{"compound": "Be-doped monoclinic Hf0.5Zr0.5O2 (P21/c) with Be on 3.12% of cation sites and charge-compensating vacancies on 1.56% of O sites", "system": "stress-free, Zr16Hf15BeO63 SQS supercell, one configuration", "method": "r2SCAN+rVV10", "remark": "not checked against measurements", "energy difference from the polar Pca2_1 phase, E − E(Pca2_1) [meV per formula unit]": -40.1}
{"compound": "Ir(111), with a quarter layer of O in fcc hollows (2×2)", "system": "O atom (bonded to C and Mo) of intact adsorbed Mo(CO)6, coverage 0.98 per nm²", "method": "r2SCAN ΔSCF on r2SCAN+rVV10 geometries", "remark": "not checked against measurements; partly dissociated, with a bond stretched by over 18%; at best metastable, as a reacted form is lower; a bond of the surface opens", "O 1s binding energy plus the adsorbate-free surface's work function, minus the 1s binding energy of O bonded to C in gaseous hexacarbonylmolybdenum [eV]": -1.42, "initial-state part of the O 1s shift (relative to O bonded to C in gaseous hexacarbonylmolybdenum, after adding the adsorbate-free surface's work function) [eV]": 0.79, "final-state (screening) part of the O 1s shift (relative to O bonded to C in gaseous hexacarbonylmolybdenum, after adding the adsorbate-free surface's work function) [eV]": -2.21}
{"compound": "addition reaction CrO2Cl2 + H2O → CrO(OH)2Cl2 in the gas phase", "method": "CCSD(T)//ωB97X-D3(BJ)", "remark": "not checked against measurements", "ΔrH(298 K) [kJ/mol]": 100.2}
{"compound": "SiBrCl adsorbed on Si-terminated tetragonal WSi2(112)", "method": "rev-vdW-DF2", "total net Bader charge summed over the adsorbate atoms [e]": -0.11, "work function change upon adsorption at one adsorbate per 1.24 nm² [eV]": 0.29, "highest-frequency harmonic mode of the adsorbate [cm^-1]": 506}
{"compound": "Si(100)-(2×1):H with one H on each dimer atom", "system": "etch step (*Ge)2(*SiH)SiF + HF(g) → (*Ge)2SiF2 + *SiH2 (HF breaking the Si-Si dimer bond; Ge in place of two of the site's Si neighbours), cell area 1.18 nm²", "method": "rev-vdW-DF2//r2SCAN+rVV10", "remark": "r2SCAN+rVV10 missed its lab check on barriers", "intrinsic barrier from the adsorbed state [eV]": 1.41, "ETS relative to the separated reactants [eV]": 1.09, "reverse activation energy [eV]": 2.51}
{"compound": "Pca2₁ Hf0.5Zr0.5O2 with 9.38% Co on cation sites, compensated by vacancies on 4.69% of O sites", "system": "stress-free, Zr15Hf14Co3O61 SQS supercell, one configuration", "method": "r2SCAN+rVV10", "theoretical density [g/cm^3]": 7.843, "effective polar-mode frequency [cm^-1]": 284}
{"compound": "hydroxyl-terminated α-Al2O3(0001) (15.3 μ-OH/nm²)", "system": "band of the bend of OH bonded to two Al (the 2nd highest in wavenumber of 3 such; 2 modes per cell) at the reacting site before the step O-H* + HfI4 → O-HfI3* + HI, simulation cell of 1.4 nm²", "method": "r2SCAN+rVV10", "remark": "such values missed their lab check in r2SCAN+rVV10; less sure, as it couples to atoms that were held", "harmonic vibrational frequency of the band's lowest mode [cm^-1]": 804, "harmonic wavenumber of the highest mode in the band [cm^-1]": 811}
{"compound": "clean Cu(111) surface", "system": "reaction Ru(tmm)(CO)3 → Ru(tmm)(CO)2* + CO* (Ru(tmm)(CO)3 = tricarbonyl(trimethylenemethane)ruthenium) at a full inhibitor layer of hexanethiol (bound by HexSH → C6H13S* + ½ H2; 6.1 per nm²), supercell area of 1.48 nm²", "method": "optB88-vdW//r2SCAN+rVV10", "remark": "not checked against measurements; a surface atom is drawn up, over an unknown barrier; from a constrained structure, not a true saddle", "apparent activation energy relative to the separated reactants [eV]": 8.21, "transition-state energy relative to the adsorbed state [eV]": 8.58, "shift of the transition-state energy by the inhibitor, inhibited less uninhibited surface, each at its best site [eV]": 8.25}
{"compound": "beta-Si3N4", "space_group": "P63/m", "system": "interstitial Fe, charge -2, spin 1, about Cs symmetry, nucleus: N with 4 Si at 1.80 to 1.89 Å, 2.78 Å from the atom with the most spin", "method": "DD-PBE0 on HSE06 geometries", "a_iso(¹⁴N) [MHz]": -5.89, "¹⁴N anisotropic hyperfine constant b (A∥ = a + 2b) [MHz]": -0.91, "spin density integrated over the atom's Voronoi cell [electrons]": -0.085}
{"compound": "Me3Ga on the clean (110) face of InP", "system": "molecular adsorbate, areal density 0.68 nm⁻²", "method": "r2SCAN+rVV10", "remark": "at best metastable, as a reacted form is lower in r2SCAN+rVV10", "slab deformation energy [eV]": 0.16, "deformation energy of the adsorbate [eV]": 0.47, "adsorbate-surface interaction energy E_int at the adsorbed geometry [eV]": -1.87, "nonlocal correlation contribution to the adsorption energy (dispersion) [eV]": -0.37}
{"compound": "Si0.5Ge0.5(100)-(2×1) with H-capped dimers (one H per dimer atom) and adsorbed SiI4", "system": "molecular adsorbate, areal density 0.82 nm⁻²", "method": "r2SCAN+rVV10", "remark": "one random arrangement of the alloy", "q_ads (Bader, net) [e]": 0.02, "adsorbate-induced shift of the vacuum level [eV]": -0.06}
{"compound": "an As dangling bond (backed by two Ga and one Al) near the interface of Al2O3 on As-terminated GaAs(001)", "system": "1.0 Å into the GaAs from interface 2, the lower As-terminated (001) face of GaAs against Al2O3, total charge 0, reaction: As• + H2O → As-OH + H", "method": "r2SCAN+rVV10", "remark": "one path at one site in one model; the released atom ends up bonded, not free; an end point may not be fully relaxed; more than one step, with one saddle converged; the products have a lower arrangement; not checked against measurements", "reverse activation energy [eV]": 0.03}
{"compound": "monoclinic HfO2", "space_group": "P21/c", "system": "Cu on Hf's site, net spin 1 μB at charge -2 and 0 μB at charge -3", "method": "r²SCAN", "remark": "the host also self-traps holes; such values missed their lab check", "FWHM at 0 K of the luminescence from hole capture by a centre of charge -3 [eV]": 0.50}
{"compound": "reactant complex (RC) for the insertion reaction WOCl4 + SiCl2 → WO(SiCl3)Cl3 in the gas phase", "system": "2S+1 = 1", "method": "r2SCAN-D4//ωB97X-D3(BJ)", "remark": "not checked against measurements", "ΔH(298 K) relative to separated reactants [kJ/mol]": -34.2}
{"compound": "gaseous InMe2(NEtMe)", "method": "PBE0-D3(BJ)", "distance from the central In to the ligand C atom [Å]": 2.149, "distance from the central In to the ligand N atom [Å]": 2.036, "intrinsic atomic orbital charge on the central In [e]": 0.97, "QTAIM atomic charge q(In) at the central atom [e]": 1.32}
{"compound": "initially bare rutile TiO2(110) surface at HCl coverage of 3.5 nm⁻²", "system": "cell area 1.15 nm²", "method": "rev-vdW-DF2//r2SCAN+rVV10", "remark": "a rebuilt layer, which a real surface needn't reach; sensitive to the slab's thickness", "vacuum level shift relative to the unmodified surface, referenced to the electrostatic potential deep in the slab [eV]": 0.42}
{"compound": "hydroxyl-covered β-Ga2O3(010) (terminal OH: 5.8/nm², bridging OH: 5.8/nm²) after an uptake of 0.7 HCl/nm²", "system": "cell area 1.37 nm²", "method": "r2SCAN+rVV10", "mean QTAIM (Bader) atomic charge of added H bonded to 1 O [e]": 0.63, "d(H-O), mean for added H bonded to 1 O [Å]": 0.973}
{"compound": "In-Ga-Zn oxide (amorphous, 1:4:1 metal atomic ratio)", "system": "Ga atom (bonded to 5 O; 3.44 Å from the defect) at interstitial H (charge -1; as H on metal; nearest metals Zn at 1.6 Å, Ga at 1.8 Å, Ga at 2.7 Å, Ga at 3.4 Å and Ga at 3.4 Å)", "method": "r²SCAN", "remark": "not checked against measurements; a learned potential made the glass; usually not the lowest form at this charge; without the cell's charged background, about 0.2 eV higher per unit of positive charge; with the core hole its sign may differ", "initial-state Ga 1s core-level binding energy shift relative to the Ga average in the defect-free film [eV]": 0.17, "initial-state gallium 1s core-electron binding energy minus that of the same atom without the defect [eV]": -0.40}
{"compound": "amorphous gallium zinc oxide with an atomic Ga:Zn ratio of 5:1", "system": "O atom (bonded to 1 Ga and 2 Zn; 2.85 Å from the defect) at an O vacancy holding one H (charge +1; as H on metal; the missing O was bonded to 3 Ga; nearest metals Ga at 1.8 Å, Ga at 2.0 Å, Ga at 2.0 Å, Zn at 3.2 Å and Ga at 3.4 Å)", "method": "LAK on r2SCAN geometries", "remark": "such values missed their lab check; a learned potential made the glass; includes a lasting rearrangement of the glass", "¹⁷O NMR quadrupolar coupling parameter C_Q [MHz]": 4.94}
{"compound": "the reaction AlH(CH3)2I* → Al(CH3)2I* + H* on Al-terminated Al3Ti(110)", "method": "rev-vdW-DF2", "remark": "this method puts whole depositions too far uphill; a bond is so stretched that an adsorbate may be little more than its pieces; an adsorbate has partly split", "reaction energy for separately adsorbed reactants and products [eV]": 0.10}
{"compound": "H2* + Br* → HBr* + H* on an N/Ti-terminated TiN(100) slab", "method": "rev-vdW-DF2", "remark": "this method missed its lab check; freeing the products takes more than this barrier; a reactant or product has no intact minimum", "ETS − EIS, with the reactants adsorbed separately as the initial state [eV]": 1.87}
{"compound": "the aqueous cleavage of the Ge-Si bond of Ge(SiH3)(OH)2-SiH3 (a cluster model of SiGe) by two HF", "system": "3 further explicit waters, etchant at 1 mol/L, its parts already together, direct path with no adduct", "method": "ωB97M-V/SMD//B3LYP-D4", "remark": "this method missed its lab check", "ΔG of the reactant complex vs. separated reactants (25 °C) [kJ/mol]": 20.8, "ΔG(TS1) vs. separated reactants (Ge-F forms, Ge-Si breaks, 25 °C) [kJ/mol]": 151.7, "intermediate free energy referenced to the free reactants (bond broken, entering group bonded to the centre, 25 °C) [kJ/mol]": 146.9, "free energy of the product complex with respect to the isolated reactants at 25 °C [kJ/mol]": -16.4}
{"compound": "zinc monoselenide", "system": "P interstitial", "method": "DD-RSH-CAM", "remark": "a lower state may be missing; a charge may not be stable; this method missed its lab check on levels", "ZPL position for hole capture by a center of charge 0 [eV]": 1.73, "relaxation energy for hole capture in charge state 0 [eV]": 1.11, "Eem (radiative h⁺ capture, initial charge 0) [eV]": 0.61, "FWHM at 300 K of the luminescence from hole capture by a centre of charge 0 [eV]": 0.57}
{"compound": "the reaction Ta(N(CH3)2)5(NH2)* → Ta(N(CH3)2)4(NH2)* + N(CH3)2* on N-terminated ε-TaN(10-11)", "method": "rev-vdW-DF2", "Ta–N distance in the transition state, breaking bond [Å]": 3.06, "magnitude of the imaginary vibrational wavenumber at the saddle point, slab kept rigid [cm^-1]": 58, "net atomic Bader charges summed over the adsorbate in the transition state [e]": -0.62, "zero-point energy contribution to the forward activation barrier [eV]": 0.00}
{"compound": "substitutional Ag on the Zr site in amorphous Cu50Zr50", "system": "average over sites", "method": "RPBE on r2SCAN geometries", "remark": "not checked against measurements; a learned potential made the glass; only 1 site gave a value", "substitutional energy with respect to bulk silver and bulk zirconium [eV]": 0.37}
{"compound": "In-Ga-Zn oxide (amorphous, 1:2:1 metal atomic ratio)", "system": "O atom (bonded to 1 In, 1 Ga and 1 Zn at 1.82 to 2.09 Å), sample 3, generated by quenching, no defect introduced", "method": "r2SCAN with semicore states", "remark": "such values missed their lab check; a learned potential made the glass", "¹⁷O NMR quadrupolar coupling parameter C_Q [MHz]": 5.92}
{"compound": "an isolated pair of neutral Y and W atoms", "system": "lowest electronic state found, spin-unrestricted", "method": "scalar-relativistic r2SCAN", "remark": "spin-contaminated, so the true ground state's may differ", "2M_S at R = 1.8 Å": 1, "2M_S at R = 2.2 Å": 3}
{"compound": "an isolated pair of neutral Sc and Y atoms", "system": "lowest electronic state found, relative to the separate atoms", "method": "scalar-relativistic LDA", "remark": "not checked against measurements", "interatomic potential energy U(r) at r = 2 Å [eV]": -0.941, "interatomic potential energy U(r) at r = 2.2 Å [eV]": -1.693, "interatomic potential energy U(r) at r = 2.4 Å [eV]": -1.869}
{"compound": "In-Ga-Zn oxide (amorphous, 5:1:6 metal atomic ratio)", "system": "Zn atom (bonded to 4 O; 3.43 Å from the defect) at an O vacancy holding two H (charge +2; as one H on metal and a hydroxyl; the missing O was bonded to 2 In and 1 Ga; nearest metals Ga at 1.7 Å, In at 2.1 Å, Zn at 3.2 Å, In at 3.3 Å and Zn at 3.4 Å)", "method": "r²SCAN", "remark": "such values missed their lab check; a learned potential made the glass", "C_Q (e²qQ/h) of ⁶⁷Zn [MHz]": -18.1, "EFG asymmetry parameter η": 0.73}
{"compound": "Si-N bond scission by aqueous HF in Si(NH2)2F-NHSiH3 (a model cluster for Si3N4)", "system": "associative attack at 1 molar etchant, with 2 more water molecules included explicitly", "method": "ωB97M-V/C-PCM//B3LYP-D4", "remark": "this method missed its lab check; in ωB97M-V/SMD it lies below a neighboring minimum, so is no barrier from that side", "ΔG‡(TS1) vs. separated reactants (Si–F formation, 25 °C) [kJ/mol]": 36.0, "free energy of the third activated complex (H transfer) relative to the sum of the individual reactant free energies at 25 °C [kJ/mol]": -20.4}
{"compound": "aqueous species Ta(C2O4)(OH)4⁻", "system": "distorted octahedral, singlet, ligand bound by 2 carboxyl O; ligand, in any protonation state: oxalate", "method": "ωB97M-V/SMD//B3LYP-D4 with no outer waters", "minimum Wiberg bond order between Ta and a carboxyl O of the ligand": 0.40, "max WBI(Ta–O_carboxyl)": 0.47, "WBI_min(Ta–OH)": 0.85, "highest Wiberg bond index (WBI) between Ta and a hydroxide ligand": 0.95}
{"compound": "Ga-substituted rutile TiO2 with interstitial lithium (8-f.u. supercell, 2 Ga_Ti, 2 Li_i)", "system": "most stable configuration found, fully relaxed cell, C2 symmetry, parent rutile axes a ≤ b, monodomain response at 0 K and fixed strain", "method": "LDA", "remark": "the same calculation in r2SCAN+rVV10 missed its lab check; functionals give different forms of the rutile cell; undoped rutile TiO2 comes out much too soft", "minimum principal static relative permittivity": 37.2, "second-largest principal static dielectric constant": 41.6, "largest principal component of the total (electronic + ionic) static dielectric tensor": 68.3}